Relaxed structures from a DFT study of P at the Σ13 (510)[001] symmetric tilt grain boundary in fcc Cu

They can include metastable forms and reference structures, such as a clean host or a free molecule. Learned potentials proposed many of the starting structures, and made any amorphous part.

A slab (Cu203P), relaxed in r2SCAN with the first 36 atoms held:
204
Lattice="10.727 0 0 0 9.1162 0 0 0 36.42" pbc="T T F"
Cu 0.897 6.409 17.013
Cu 4.473 6.409 17.013
Cu 8.048 6.409 17.013
Cu 2.685 8.138 17.146
Cu 6.261 8.138 17.146
Cu 9.836 8.138 17.146
Cu 0.897 0.931 17.391
Cu 4.473 0.931 17.391
Cu 8.048 0.931 17.391
Cu 2.685 2.721 17.74
Cu 6.261 2.721 17.74
Cu 9.836 2.721 17.74
Cu 2.685 0.624 18.911
Cu 6.261 0.624 18.911
Cu 9.836 0.624 18.911
Cu 0.897 4.307 18.859
Cu 4.473 4.307 18.859
Cu 8.048 4.307 18.859
Cu 2.685 6.146 18.915
Cu 6.261 6.146 18.915
Cu 9.836 6.146 18.915
Cu 0.897 7.982 18.912
Cu 4.473 7.982 18.912
Cu 8.048 7.982 18.912
Cu 2.685 2.747 20.052
Cu 6.261 2.747 20.052
Cu 9.836 2.747 20.052
Cu 0.897 0.942 20.418
Cu 4.473 0.942 20.418
Cu 8.048 0.942 20.418
Cu 2.685 8.139 20.676
Cu 6.261 8.139 20.676
Cu 9.836 8.139 20.676
Cu 0.897 6.412 20.809
Cu 4.473 6.412 20.809
Cu 8.048 6.412 20.809
P 2.694 6.91 6.296
Cu 1.013 8.603 6.455
Cu 4.373 8.602 6.458
Cu 8.056 8.677 6.48
Cu 6.215 1.208 6.78
Cu 9.896 1.209 6.781
Cu 2.692 1.32 6.789
Cu 8.056 2.935 7.095
Cu 0.884 2.991 7.104
Cu 4.499 2.99 7.107
Cu 2.694 4.751 7.295
Cu 6.304 4.703 7.431
Cu 9.806 4.704 7.428
Cu 0.869 6.439 7.681
Cu 4.518 6.437 7.677
Cu 8.055 6.487 7.719
Cu 6.256 8.209 8.055
Cu 9.855 8.21 8.054
Cu 2.691 8.273 8.215
Cu 0.904 0.904 8.484
Cu 4.48 0.904 8.484
Cu 8.056 0.885 8.473
Cu 6.276 2.645 8.816
Cu 9.836 2.645 8.815
Cu 2.69 2.697 8.801
Cu 0.901 4.402 9.129
Cu 4.482 4.402 9.128
Cu 8.056 4.4 9.138
Cu 2.692 6.128 9.49
Cu 6.265 6.146 9.462
Cu 9.845 6.149 9.46
Cu 8.055 7.897 9.841
Cu 0.88 7.893 9.854
Cu 4.503 7.892 9.855
Cu 6.272 0.54 10.22
Cu 9.837 0.538 10.22
Cu 2.691 0.568 10.236
Cu 0.896 2.305 10.578
Cu 4.485 2.307 10.578
Cu 8.055 2.295 10.573
Cu 2.69 4.042 10.906
Cu 6.27 4.042 10.913
Cu 9.839 4.042 10.912
Cu 0.897 5.782 11.23
Cu 4.484 5.78 11.232
Cu 8.054 5.781 11.234
Cu 2.691 7.542 11.573
Cu 6.274 7.534 11.589
Cu 9.833 7.533 11.589
Cu 0.896 0.185 11.961
Cu 4.483 0.186 11.961
Cu 8.053 0.184 11.965
Cu 6.267 1.948 12.341
Cu 9.837 1.948 12.339
Cu 2.69 1.956 12.34
Cu 0.9 3.705 12.684
Cu 4.478 3.704 12.684
Cu 8.052 3.699 12.687
Cu 2.688 5.443 12.999
Cu 6.264 5.442 13.004
Cu 9.84 5.441 13.003
Cu 0.901 7.176 13.329
Cu 4.475 7.177 13.33
Cu 8.052 7.174 13.337
Cu 2.686 8.925 13.683
Cu 6.264 8.921 13.693
Cu 9.839 8.922 13.693
Cu 0.899 1.593 14.065
Cu 4.476 1.592 14.066
Cu 8.051 1.592 14.072
Cu 2.687 3.387 14.451
Cu 6.262 3.386 14.451
Cu 9.838 3.385 14.451
Cu 0.898 5.126 14.8
Cu 4.473 5.127 14.8
Cu 8.05 5.127 14.797
Cu 2.686 6.802 15.107
Cu 6.261 6.8 15.113
Cu 9.838 6.801 15.113
Cu 0.899 8.53 15.427
Cu 4.473 8.53 15.427
Cu 8.05 8.529 15.427
Cu 2.686 1.22 15.746
Cu 6.26 1.22 15.747
Cu 9.838 1.22 15.748
Cu 0.898 3.084 16.151
Cu 4.473 3.085 16.152
Cu 8.049 3.088 16.154
Cu 2.683 4.82 16.668
Cu 6.261 4.819 16.666
Cu 9.836 4.82 16.668
Cu 2.685 4.825 21.163
Cu 6.261 4.826 21.166
Cu 9.835 4.826 21.162
Cu 0.897 3.093 21.656
Cu 4.474 3.094 21.658
Cu 8.049 3.093 21.66
Cu 2.685 1.237 22.053
Cu 6.261 1.238 22.055
Cu 9.837 1.237 22.054
Cu 0.898 8.54 22.385
Cu 4.474 8.541 22.385
Cu 8.049 8.541 22.385
Cu 2.685 6.807 22.712
Cu 6.262 6.808 22.714
Cu 9.836 6.808 22.712
Cu 0.897 5.131 23.016
Cu 4.472 5.132 23.021
Cu 8.051 5.131 23.02
Cu 2.685 3.393 23.362
Cu 6.262 3.394 23.366
Cu 9.839 3.392 23.364
Cu 0.898 1.602 23.74
Cu 4.473 1.601 23.742
Cu 8.052 1.601 23.742
Cu 2.685 8.936 24.113
Cu 6.263 8.938 24.114
Cu 9.841 8.937 24.113
Cu 0.9 7.182 24.483
Cu 4.474 7.186 24.482
Cu 8.054 7.186 24.483
Cu 2.685 5.444 24.821
Cu 6.264 5.443 24.819
Cu 9.843 5.444 24.82
Cu 0.902 3.713 25.134
Cu 4.473 3.71 25.138
Cu 8.056 3.711 25.138
Cu 2.687 1.967 25.475
Cu 6.265 1.968 25.473
Cu 9.842 1.967 25.477
Cu 0.901 0.196 25.849
Cu 4.472 0.203 25.846
Cu 8.056 0.203 25.846
Cu 2.679 7.545 26.225
Cu 6.265 7.547 26.221
Cu 9.851 7.545 26.225
Cu 0.901 5.8 26.6
Cu 4.473 5.795 26.579
Cu 8.057 5.795 26.579
Cu 2.689 4.065 26.926
Cu 6.264 4.059 26.921
Cu 9.84 4.065 26.927
Cu 0.901 2.319 27.238
Cu 4.475 2.329 27.248
Cu 8.055 2.329 27.247
Cu 2.683 0.566 27.578
Cu 6.264 0.575 27.572
Cu 9.846 0.565 27.577
Cu 4.474 7.915 27.932
Cu 8.054 7.914 27.932
Cu 0.901 7.872 27.999
Cu 6.263 6.095 28.346
Cu 2.655 6.117 28.376
Cu 9.872 6.118 28.375
Cu 0.9 4.36 28.649
Cu 4.46 4.386 28.693
Cu 8.068 4.386 28.693
Cu 2.686 2.633 28.961
Cu 9.842 2.633 28.961
Cu 6.265 2.651 28.96
Cu 0.9 0.893 29.27
Cu 4.488 0.913 29.281
Cu 8.04 0.913 29.281
Cu 2.71 8.299 29.595
Cu 6.264 8.284 29.606
Cu 9.817 8.299 29.595
Cu 4.492 6.572 29.918
Cu 8.035 6.571 29.918

A slab (Cu204), relaxed in r2SCAN with the first 36 atoms held:
204
Lattice="10.727 0 0 0 9.1162 0 0 0 36.42" pbc="T T F"
Cu 0.897 6.409 17.013
Cu 4.473 6.409 17.013
Cu 8.048 6.409 17.013
Cu 2.685 8.138 17.146
Cu 6.261 8.138 17.146
Cu 9.836 8.138 17.146
Cu 0.897 0.931 17.391
Cu 4.473 0.931 17.391
Cu 8.048 0.931 17.391
Cu 2.685 2.721 17.74
Cu 6.261 2.721 17.74
Cu 9.836 2.721 17.74
Cu 2.685 0.624 18.911
Cu 6.261 0.624 18.911
Cu 9.836 0.624 18.911
Cu 0.897 4.307 18.859
Cu 4.473 4.307 18.859
Cu 8.048 4.307 18.859
Cu 2.685 6.146 18.915
Cu 6.261 6.146 18.915
Cu 9.836 6.146 18.915
Cu 0.897 7.982 18.912
Cu 4.473 7.982 18.912
Cu 8.048 7.982 18.912
Cu 2.685 2.747 20.052
Cu 6.261 2.747 20.052
Cu 9.836 2.747 20.052
Cu 0.897 0.942 20.418
Cu 4.473 0.942 20.418
Cu 8.048 0.942 20.418
Cu 2.685 8.139 20.676
Cu 6.261 8.139 20.676
Cu 9.836 8.139 20.676
Cu 0.897 6.412 20.809
Cu 4.473 6.412 20.809
Cu 8.048 6.412 20.809
Cu 2.69 6.913 6.171
Cu 0.918 8.636 6.474
Cu 4.463 8.636 6.473
Cu 8.054 8.673 6.486
Cu 6.253 1.244 6.793
Cu 9.856 1.244 6.793
Cu 2.691 1.26 6.779
Cu 0.9 2.99 7.103
Cu 4.481 2.99 7.103
Cu 8.054 2.97 7.106
Cu 2.691 4.739 7.377
Cu 6.284 4.715 7.424
Cu 9.824 4.714 7.424
Cu 0.859 6.457 7.7
Cu 4.521 6.458 7.701
Cu 8.054 6.482 7.718
Cu 6.269 8.213 8.071
Cu 9.838 8.213 8.071
Cu 2.69 8.258 8.137
Cu 0.898 0.908 8.486
Cu 4.484 0.907 8.486
Cu 8.054 0.898 8.485
Cu 2.691 2.668 8.808
Cu 6.268 2.658 8.82
Cu 9.841 2.658 8.82
Cu 0.904 4.409 9.135
Cu 4.478 4.41 9.134
Cu 8.055 4.409 9.139
Cu 2.691 6.143 9.486
Cu 6.27 6.147 9.474
Cu 9.839 6.147 9.475
Cu 0.895 7.895 9.846
Cu 4.488 7.895 9.847
Cu 8.055 7.897 9.847
Cu 2.692 0.547 10.221
Cu 6.269 0.541 10.22
Cu 9.84 0.542 10.22
Cu 0.902 2.306 10.579
Cu 4.48 2.306 10.578
Cu 8.054 2.302 10.576
Cu 2.691 4.044 10.906
Cu 6.269 4.045 10.914
Cu 9.841 4.045 10.915
Cu 0.899 5.783 11.238
Cu 4.482 5.782 11.239
Cu 8.054 5.783 11.243
Cu 2.69 7.539 11.586
Cu 6.268 7.535 11.587
Cu 9.84 7.535 11.587
Cu 0.9 0.187 11.96
Cu 4.479 0.187 11.961
Cu 8.053 0.186 11.962
Cu 2.689 1.949 12.333
Cu 6.265 1.949 12.337
Cu 9.84 1.949 12.337
Cu 0.901 3.704 12.685
Cu 4.476 3.704 12.685
Cu 8.052 3.702 12.687
Cu 2.688 5.442 13.001
Cu 6.265 5.441 13.009
Cu 9.839 5.442 13.009
Cu 0.9 7.177 13.331
Cu 4.476 7.178 13.331
Cu 8.052 7.177 13.335
Cu 2.687 8.925 13.691
Cu 6.263 8.923 13.692
Cu 9.839 8.923 13.691
Cu 0.9 1.593 14.067
Cu 4.474 1.593 14.069
Cu 8.051 1.592 14.069
Cu 2.687 3.385 14.447
Cu 6.262 3.385 14.449
Cu 9.839 3.385 14.449
Cu 0.9 5.127 14.8
Cu 4.473 5.128 14.801
Cu 8.05 5.127 14.802
Cu 2.686 6.802 15.11
Cu 6.262 6.802 15.112
Cu 9.838 6.802 15.112
Cu 0.899 8.53 15.427
Cu 4.473 8.53 15.426
Cu 8.05 8.53 15.428
Cu 2.686 1.221 15.749
Cu 6.261 1.22 15.747
Cu 9.838 1.22 15.747
Cu 0.898 3.086 16.152
Cu 4.473 3.087 16.153
Cu 8.05 3.086 16.153
Cu 2.684 4.819 16.668
Cu 6.259 4.819 16.667
Cu 9.837 4.819 16.668
Cu 2.685 4.826 21.162
Cu 6.261 4.826 21.165
Cu 9.835 4.826 21.162
Cu 0.898 3.093 21.655
Cu 4.474 3.093 21.657
Cu 8.049 3.093 21.659
Cu 2.685 1.237 22.053
Cu 6.261 1.238 22.055
Cu 9.837 1.238 22.053
Cu 0.898 8.539 22.384
Cu 4.473 8.541 22.384
Cu 8.05 8.541 22.385
Cu 2.685 6.807 22.712
Cu 6.261 6.808 22.714
Cu 9.836 6.808 22.712
Cu 0.897 5.131 23.015
Cu 4.472 5.132 23.02
Cu 8.05 5.131 23.021
Cu 2.685 3.393 23.363
Cu 6.262 3.394 23.366
Cu 9.839 3.392 23.363
Cu 0.899 1.601 23.74
Cu 4.473 1.601 23.741
Cu 8.051 1.601 23.741
Cu 2.685 8.937 24.112
Cu 6.262 8.938 24.114
Cu 9.841 8.937 24.113
Cu 0.9 7.182 24.483
Cu 4.473 7.186 24.482
Cu 8.054 7.186 24.482
Cu 2.684 5.444 24.821
Cu 6.263 5.443 24.819
Cu 9.844 5.443 24.82
Cu 0.901 3.713 25.133
Cu 4.473 3.71 25.137
Cu 8.056 3.71 25.138
Cu 2.687 1.966 25.475
Cu 6.264 1.968 25.472
Cu 9.842 1.967 25.476
Cu 0.901 0.196 25.848
Cu 4.472 0.203 25.846
Cu 8.056 0.202 25.845
Cu 2.679 7.545 26.225
Cu 6.265 7.547 26.219
Cu 9.85 7.545 26.224
Cu 0.901 5.8 26.599
Cu 4.472 5.794 26.578
Cu 8.057 5.795 26.577
Cu 2.689 4.064 26.925
Cu 6.264 4.059 26.92
Cu 9.84 4.065 26.926
Cu 0.9 2.318 27.237
Cu 4.474 2.329 27.247
Cu 8.054 2.328 27.247
Cu 2.682 0.566 27.577
Cu 6.264 0.574 27.571
Cu 9.845 0.565 27.576
Cu 4.473 7.914 27.931
Cu 8.054 7.914 27.93
Cu 0.9 7.872 27.998
Cu 6.263 6.094 28.344
Cu 2.653 6.116 28.375
Cu 9.872 6.117 28.373
Cu 0.9 4.36 28.648
Cu 4.46 4.386 28.691
Cu 8.068 4.386 28.691
Cu 2.686 2.632 28.96
Cu 6.264 2.65 28.958
Cu 9.842 2.632 28.96
Cu 0.9 0.893 29.269
Cu 4.487 0.912 29.279
Cu 8.04 0.911 29.279
Cu 2.709 8.298 29.593
Cu 6.263 8.283 29.604
Cu 9.817 8.298 29.593
Cu 4.491 6.57 29.916
Cu 8.035 6.571 29.916

A slab (Cu203P), relaxed in r2SCAN with the first 36 atoms held:
204
Lattice="10.727 0 0 0 9.1162 0 0 0 36.42" pbc="T T F"
Cu 0.897 6.409 17.013
Cu 4.473 6.409 17.013
Cu 8.048 6.409 17.013
Cu 2.685 8.138 17.146
Cu 6.261 8.138 17.146
Cu 9.836 8.138 17.146
Cu 0.897 0.931 17.391
Cu 4.473 0.931 17.391
Cu 8.048 0.931 17.391
Cu 2.685 2.721 17.74
Cu 6.261 2.721 17.74
Cu 9.836 2.721 17.74
Cu 2.685 0.624 18.911
Cu 6.261 0.624 18.911
Cu 9.836 0.624 18.911
Cu 0.897 4.307 18.859
Cu 4.473 4.307 18.859
Cu 8.048 4.307 18.859
Cu 2.685 6.146 18.915
Cu 6.261 6.146 18.915
Cu 9.836 6.146 18.915
Cu 0.897 7.982 18.912
Cu 4.473 7.982 18.912
Cu 8.048 7.982 18.912
Cu 2.685 2.747 20.052
Cu 6.261 2.747 20.052
Cu 9.836 2.747 20.052
Cu 0.897 0.942 20.418
Cu 4.473 0.942 20.418
Cu 8.048 0.942 20.418
Cu 2.685 8.139 20.676
Cu 6.261 8.139 20.676
Cu 9.836 8.139 20.676
Cu 0.897 6.412 20.809
Cu 4.473 6.412 20.809
Cu 8.048 6.412 20.809
Cu 0.904 8.667 6.487
Cu 4.479 8.668 6.485
Cu 8.054 8.668 6.486
Cu 2.691 1.254 6.796
Cu 6.267 1.254 6.795
Cu 9.842 1.254 6.797
Cu 0.903 2.987 7.112
Cu 4.479 2.987 7.111
Cu 8.055 2.987 7.111
Cu 2.692 4.728 7.43
Cu 6.267 4.728 7.429
Cu 9.842 4.728 7.429
Cu 0.903 6.477 7.715
Cu 4.479 6.477 7.714
Cu 8.054 6.477 7.714
Cu 2.691 8.204 8.065
Cu 6.266 8.205 8.064
Cu 9.841 8.204 8.065
Cu 0.904 0.899 8.487
Cu 4.479 0.899 8.485
Cu 8.054 0.899 8.486
Cu 2.691 2.661 8.823
Cu 6.267 2.661 8.822
Cu 9.843 2.662 8.823
Cu 0.904 4.414 9.139
Cu 4.48 4.414 9.139
Cu 8.055 4.414 9.139
Cu 2.692 6.15 9.475
Cu 6.267 6.15 9.474
Cu 9.842 6.15 9.475
Cu 0.904 7.896 9.841
Cu 4.48 7.897 9.84
Cu 8.055 7.896 9.84
Cu 2.693 0.539 10.216
Cu 6.267 0.539 10.214
Cu 9.842 0.539 10.215
Cu 0.903 2.304 10.576
Cu 4.48 2.303 10.575
Cu 8.054 2.304 10.575
Cu 2.692 4.048 10.915
Cu 6.268 4.048 10.914
Cu 9.843 4.048 10.915
Cu 0.904 5.785 11.241
Cu 4.48 5.785 11.242
Cu 8.054 5.785 11.242
Cu 2.691 7.536 11.583
Cu 6.266 7.535 11.583
Cu 9.842 7.535 11.583
Cu 0.902 0.185 11.956
Cu 4.478 0.185 11.957
Cu 8.053 0.185 11.957
Cu 2.69 1.948 12.334
Cu 6.265 1.947 12.334
Cu 9.84 1.948 12.334
Cu 0.901 3.703 12.685
Cu 4.477 3.702 12.684
Cu 8.052 3.702 12.684
Cu 2.689 5.444 13.007
Cu 6.264 5.443 13.008
Cu 9.84 5.444 13.007
Cu 0.9 7.179 13.333
Cu 4.476 7.179 13.335
Cu 8.052 7.179 13.334
Cu 2.688 8.923 13.688
Cu 6.263 8.922 13.689
Cu 9.839 8.923 13.688
Cu 0.9 1.591 14.065
Cu 4.476 1.591 14.067
Cu 8.051 1.591 14.066
Cu 2.688 3.385 14.447
Cu 6.263 3.384 14.448
Cu 9.838 3.385 14.447
Cu 0.899 5.127 14.799
Cu 4.474 5.127 14.8
Cu 8.051 5.127 14.8
Cu 2.686 6.803 15.112
Cu 6.262 6.802 15.113
Cu 9.838 6.803 15.112
Cu 0.899 8.531 15.427
Cu 4.473 8.531 15.428
Cu 8.05 8.531 15.427
Cu 2.686 1.221 15.746
Cu 6.261 1.22 15.746
Cu 9.837 1.221 15.745
Cu 0.898 3.085 16.15
Cu 4.473 3.086 16.152
Cu 8.05 3.086 16.152
Cu 2.684 4.82 16.666
Cu 6.26 4.818 16.665
Cu 9.836 4.819 16.666
Cu 2.685 4.827 21.162
Cu 6.26 4.826 21.169
Cu 9.834 4.827 21.163
Cu 0.898 3.098 21.652
Cu 4.473 3.096 21.656
Cu 8.05 3.095 21.657
Cu 2.686 1.239 22.054
Cu 6.261 1.24 22.052
Cu 9.837 1.24 22.053
Cu 0.897 8.541 22.389
Cu 4.474 8.54 22.381
Cu 8.05 8.541 22.38
Cu 2.683 6.806 22.715
Cu 6.261 6.805 22.713
Cu 9.839 6.806 22.715
Cu 0.898 5.131 23.026
Cu 4.471 5.131 23.027
Cu 8.05 5.13 23.027
Cu 2.685 3.396 23.364
Cu 6.261 3.392 23.363
Cu 9.84 3.396 23.363
Cu 0.899 1.61 23.736
Cu 4.475 1.602 23.736
Cu 8.05 1.603 23.737
Cu 2.689 8.94 24.108
Cu 6.262 8.938 24.107
Cu 9.837 8.94 24.108
Cu 0.9 7.19 24.495
Cu 4.479 7.186 24.476
Cu 8.047 7.186 24.477
Cu 2.689 5.441 24.83
Cu 6.263 5.441 24.828
Cu 9.838 5.442 24.83
Cu 0.9 3.707 25.145
Cu 4.476 3.704 25.136
Cu 8.053 3.705 25.137
Cu 2.691 1.97 25.474
Cu 6.265 1.962 25.474
Cu 9.837 1.969 25.476
Cu 0.901 0.224 25.837
Cu 4.476 0.207 25.841
Cu 8.053 0.205 25.841
Cu 2.699 7.546 26.21
Cu 9.83 7.546 26.211
Cu 6.264 7.553 26.217
Cu 0.902 5.779 26.584
Cu 4.474 5.791 26.587
Cu 8.056 5.794 26.587
Cu 6.266 4.043 26.92
Cu 2.694 4.051 26.934
Cu 9.834 4.052 26.934
Cu 4.482 2.314 27.256
Cu 8.05 2.314 27.257
Cu 0.9 2.357 27.268
Cu 2.682 0.572 27.581
Cu 6.265 0.564 27.579
Cu 9.848 0.571 27.581
Cu 0.901 7.929 27.874
Cu 4.463 7.918 27.938
Cu 8.067 7.919 27.938
Cu 6.266 6.111 28.333
Cu 2.708 6.08 28.383
Cu 9.824 6.085 28.379
Cu 4.508 4.369 28.689
Cu 8.023 4.369 28.691
Cu 0.902 4.404 28.782
Cu 2.704 2.642 28.967
Cu 6.264 2.593 28.978
Cu 9.826 2.641 28.969
Cu 0.902 0.948 29.279
Cu 4.433 0.865 29.298
Cu 8.097 0.865 29.299
Cu 2.62 8.23 29.632
Cu 9.912 8.232 29.633
Cu 6.265 8.313 29.609
P 0.903 6.576 29.801
Cu 4.541 6.589 29.936
Cu 7.99 6.59 29.936
